Task: estimate the PBEsol result for Pd substituting for In in orthorhombic InS (Pnnm) (1 in 16) (remark: doubtful).
Answer: net spin moment of the cell 0.095 μB and largest spin moment on one atom 0.033 μB

Q: What does OFR2 give for neutral Pd on the Y site in cubic YScPd2 (Fm-3m) (32 atoms per supercell, pure elements as reference) (remark: doubtful: it includes the strain energy of another functional's geometry)?
A: The defect formation energy is 0.97 eV.

Task: estimate the LDA result for monoclinic Sc2TeSeCl2 (C2/c) (remark: doubtful: it includes the strain energy of another functional's geometry).
Answer: energy of mixing from ScSeCl and ScTeCl in the Pmmn structure 7.362 meV/atom

Task: estimate the PBEsol result for Au substituting for Ni (site 3 of 4) in CoPdNi (P3m1) (25% Au).
Answer: lattice constant a 2.636 Å, lattice constant c 25.15 Å, mean distance from the doped site to its 12 nearest neighbours 2.723 Å and change in volume per atom 4.930 %

Task: estimate the TM result for tetragonal MnCoTe2 (P-4m2).
Answer: density of states within about 0.2 eV of the Fermi level 0.981 states/eV per atom, mean Fermi velocity 2.903 10⁵ m/s, spin polarisation near the Fermi level 2.34 % and largest spin moment on one atom 3.303 μB

Task: estimate the rMS-RPBEl result for the (10-11) surface plane of trigonal SrMg2P2O8 (P-3) (7.8 Å slab).
Answer: electron affinity 1.32 eV

Task: estimate the LDA result for Ge incorporated on the P sublattice (site 2 of 5) in trigonal In5AlP5Sb (P3m1) (substituted fraction x = 1/15).
Answer: calculated gap between filled and empty levels 0.000 eV

Task: estimate the N12 result for the (11-20) surface plane of rhombohedral CdAlSbS (R3m) (8.5 Å slab) (remark: doubtful: it includes the strain energy of another functional's geometry).
Answer: surface energy 0.36 J/m²

Task: estimate the DSH result for a neutral Cu vacancy in CuAuF5 (C2/c) (28-atom cell) (remark: doubtful).
Answer: calculated widest gap near the Fermi level 2.619 eV

Task: estimate the r²SCAN+D3(BJ)-ATM result for orthorhombic Na3B20 (Cmmm).
Answer: density of states within about 0.4 eV of the Fermi level 0.085 states/eV per atom

Task: estimate the LDA result for ScGaIn2N4 (Pm).
Answer: calculated band gap 1.14 eV

Q: What does r²SCAN+SOC give for tetragonal Cu8Sb (I4/mmm)?
A: The energy of formation is 0.07 eV per atom.

Task: estimate the LDA result for a neutral Nb vacancy defect (site 3 of 3) in monoclinic Hf3TaNb3C7 (Cm) (42 atoms per supercell, pure elements as reference) (remark: doubtful: it includes the strain energy of another functional's geometry).
Answer: defect formation energy 8.03 eV

Task: estimate the PBEsol+D3(BJ) result for triclinic KRbAl2As2O (P-1) (remark: doubtful: it includes the strain energy of another functional's geometry).
Answer: energy of mixing from Rb2Al2As2O and K2Al2As2O in the C2/m structure 3.936 meV/atom

Task: estimate the DD-RSH-CAM result for Ir incorporated on the Al sublattice in cubic Sr2AlNbO6 (Fm-3m) (substituted fraction x = 1/4).
Answer: calculated widest gap near the Fermi level 4.656 eV and calculated gap between filled and empty levels 4.656 eV

Q: What does DD-r²SCANH give for trigonal Hf2Zr2S7Se (P3m1)?
A: The calculated widest gap near the Fermi level is 1.425 eV and the calculated gap between filled and empty levels is 1.425 eV.